First-principles data

polar orthorhombic Pca2₁ Hf₀.₅Zr₀.₅O₂ with an O vacancy at the 180° domain wall on (100) (with the tetragonal pattern reversed and the polar layers in register, cations ordered in planes that alternate along c, charge 0, defect at (0.25, 0.75, 0.25) of the non-polar parent's cell, 3-fold O site, one defect per 51 Å² of wall) was studied in LDA on r²SCAN+rVV10 geometries (remark: not checked against measurements; the two domains differ here, though by symmetry they shouldn't), where its defect energy offset between the two domains, magnitude equals 0.072 eV. Within PBEsol on r²SCAN+rVV10 geometries, La(Hf) substitutional point defect at the 180° domain wall with (100) wall plane in FE orthorhombic Pca2_1 Hf₀.₅Zr₀.₅O₂ (with the tetragonal pattern reversed and the polar layers in register, cations ordered in planes that alternate along c, charge -1, defect at (0, 0, 0) of the non-polar parent's cell, one defect per 51 Å² of wall) (remark: not checked against measurements; uncorrected for its images' field, which can attract the wall) is found to have a defect energy offset between the two domains, magnitude of 0.002 eV. Within r²SCAN+rVV10, the Si_Hf point defect in Pca21-HfO₂, located at the 90° domain wall (head-to-tail configuration, wall plane (011)) (twin domains related by (a,c,b), b and c interchanged, defect charge 0, site (0, 0, 0) of the nonpolar parent cell, 74 Å² of wall per defect) (remark: not checked against measurements) is found to have a defect energy offset between the two domains, magnitude of 0.001 eV. polar orthorhombic Pca2₁ HfO₂ with an O vacancy at the 180° domain wall on (100) (tetragonal mode preserved across the wall, polar layers in registry, charge state +2, defect at (0.25, 0.25, 0.25) in the nonpolar parent cell, 4-fold coordinated O site, one defect per 51 Å² of wall) was studied in r²SCAN+rVV10 (remark: not checked against measurements; uncorrected for its images' field, which can attract the wall), where its defect energy offset between the two domains, magnitude equals 0.017 eV. an Al_Hf + V_O complex at the (100)-plane 180° domain wall in Pca2₁ orthorhombic HfO₂ (with the tetragonal pattern reversed and the polar layers in register, charge +1, defect at (0, 0, 0) and (-0.25, -0.25, -0.25) of the non-polar parent's cell, 3-fold O site, one defect per 51 Å² of wall) was studied in PBEsol on r²SCAN+rVV10 geometries (remark: not checked against measurements; the defect partly reverses its neighbours; uncorrected for its images' field, which can attract the wall; the defect changes its form as the wall passes), where its defect energy offset between the two domains, magnitude equals 0.005 eV. Within PBEsol on r²SCAN+rVV10 geometries, Si(Hf) substitutional point defect at the 180° domain wall with (100) wall plane in FE orthorhombic Pca2_1 Hf₀.₅Zr₀.₅O₂ (with the tetragonal pattern reversed and the polar layers in register, cations ordered in planes that alternate along c, charge 0, defect at (0, 0, 0) of the non-polar parent's cell, one defect per 51 Å² of wall) (remark: not checked against measurements; the defect partly reverses its neighbours) is found to have a defect energy offset between the two domains, magnitude of 0.014 eV. N(O) substitutional point defect at the 180° domain wall with (100) wall plane in FE orthorhombic Pca2_1 Hf₀.₅Zr₀.₅O₂ (tetragonal pattern preserved, polar layers aligned, layered cation ordering along c, charge state -1, defect at (0.25, 0.75, 0.25) in the nonpolar parent cell, 3-fold coordinated O site, one defect per 51 Å² of wall area) was studied in LDA on r²SCAN+rVV10 geometries (remark: not checked against measurements; uncorrected for its images' field, which can attract the wall), where its defect energy offset between the two domains, magnitude equals 0.027 eV. Within r²SCAN on r²SCAN+rVV10 geometries, an Al_Hf + V_O complex at the (010)-plane 180° domain wall in Pca2₁ orthorhombic Hf₀.₅Zr₀.₅O₂ (with the tetragonal pattern reversed and the polar layers in register, which is locally Pbca, cations ordered in planes that alternate along c, charge +1, defect at (0, 0, 0) and (-0.25, -0.25, -0.25) of the non-polar parent's cell, 3-fold O site, one defect per 53 Å² of wall) (remark: not checked against measurements; the defect partly reverses its neighbours; the defect changes its form as the wall passes; the defect's form is only metastable; uncorrected for its images' field, which can attract the wall) is found to have a defect energy offset between the two domains, magnitude of 0.257 eV. Within HSE06 on r²SCAN+rVV10 geometries, Mn in place of Ti paired with a vacancy of O at the 180° domain wall on (100) in tetragonal PbTiO3 (with a and b clamped to SrTiO3, charge 0, defect at (0.5, 0.5, 0.5) and (0.5, 0.5, 0) of the non-polar parent's cell, one defect per 65 Å² of wall) (remark: not checked against measurements; the defect partly reverses its neighbours) is found to have a defect energy offset between the two domains, magnitude of 0.304 eV. a proton sitting on O at the 180° domain wall parallel to (010) in the polar orthorhombic Pca2₁ phase of Hf₀.₅Zr₀.₅O₂ (tetragonal pattern preserved, polar layers aligned, layered cation ordering along c, charge state +1, defect at (0.25, 0.75, 0.25) in the nonpolar parent cell, 3-fold coordinated O site, one defect per 53 Å² of wall area) was studied in PBEsol on r²SCAN+rVV10 geometries (remark: not checked against measurements; the proton changes its anion as the wall passes; uncorrected for its images' field, which can attract the wall), where its defect energy offset between the two domains, magnitude equals 0.019 eV. Within r²SCAN+rVV10, an Y_Hf + V_O complex at the (010)-plane 180° domain wall in Pca2₁ orthorhombic HfO₂ (with tetragonal displacements continuing across the wall and no slip of the polar layers, defect associate of charge +1 occupying (0, 0, 0) and (-0.25, -0.25, -0.25) in reduced coordinates of the nonpolar parent, 3-fold coordinated oxygen site, 53 Å² of wall per associate) (remark: not checked against measurements; uncorrected for its images' field, which can attract the wall; the defect changes its form as the wall passes) is found to have a defect energy offset between the two domains, magnitude of 0.079 eV. Within PBEsol on r²SCAN+rVV10 geometries, La in place of Hf paired with a vacancy of O at the 180° domain wall on (010) in polar orthorhombic (Pca21) HfO2 (with the tetragonal pattern kept and the polar layers in register, charge +1, defect at (0, 0, 0) and (0.25, -0.25, -0.25) of the non-polar parent's cell, 3-fold O site, one defect per 53 Å² of wall) (remark: not checked against measurements; the defect's form is only metastable; uncorrected for its images' field, which can attract the wall; the defect changes its form as the wall passes) is found to have a defect energy offset between the two domains, magnitude of 0.408 eV.